{"compound": "Ni2PdSi2", "space_group": "I4/mmm", "method": "WC", "density of states within about 0.2 eV of the Fermi level [states/eV per atom]": 0.609}
{"compound": "Pd2Pt5Cd", "space_group": "I4/mmm", "method": "r²SCAN", "density of states within about 0.2 eV of the Fermi level [states/eV per atom]": 1.112}
{"compound": "Ni2ZrSi2", "space_group": "I4/mmm", "method": "TM", "density of states within about 0.2 eV of the Fermi level [states/eV per atom]": 0.591}
{"compound": "GaNiW6", "space_group": "Pm-3", "method": "OFR2", "density of states within about 0.2 eV of the Fermi level [states/eV per atom]": 0.564}